4H-carborundum, O–Ti defect pair (O_C–Ti_Si), 4H polytype, charge +1, spin 1/2, on the hexagonal site of C and the quasi-cubic site of Si, about Cs symmetry, nucleus: C with 3 Si at 1.85 to 1.86 Å and 1 Ti at 2.14 Å, 2.14 Å from the atom with the most spin / HSE06 / ¹³C hyperfine A-tensor eigenvalue closest to zero -15.2 MHz / principal ¹³C hyperfine coupling constant of intermediate magnitude -16.3 MHz / largest-magnitude principal value of the ¹³C hyperfine tensor -18.2 MHz / core-polarization contribution to the ¹³C isotropic hyperfine coupling constant 1.44 MHz
diamond (carbon), substitutional Au, charge +2, spin 1/2, about C3v symmetry, nucleus: C with 4 C at 1.53 to 1.57 Å, 2.56 Å from the atom with the most spin, mean of 6 alike / HSE06 / ¹³C hyperfine A-tensor eigenvalue closest to zero 3.69 MHz / principal ¹³C hyperfine coupling constant of intermediate magnitude 4.17 MHz / largest-magnitude principal value of the ¹³C hyperfine tensor 7.69 MHz / core-polarization contribution to the ¹³C isotropic hyperfine coupling constant -1.13 MHz